Simulation summary

Task: estimate the DFT (PBE) result for ordered ZnS0.4Se0.4Te0.2 (space group No. 119).
Answer: energy of formation -0.67 eV per atom

Q: What does rSCAN give for ordered MgSe0.5S0.5 (space group No. 123)?
A: The energy of mixing from MgS and MgSe in the Fm-3m structure is 22.18 meV/atom.

Task: estimate the WC result for Li2Si (space group R-3m).
Answer: density of states within about 0.4 eV of the Fermi level 0.183 states/eV per atom

Q: What does SCAN give for S_Br in alpha-titanium nitride bromide (space group No. 59) (dopant: S, 25%) (remark: doubtful: the moment doesn't fit the electron count, so bands are partly filled on this k-mesh)?
A: The calculated widest gap near the Fermi level is 0.832 eV and the calculated gap between filled and empty levels is 0.000 eV.